r²SCAN predicts that CrV6Ge (Pm-3, cubic) has a ΔE_f of -0.2 eV per atom.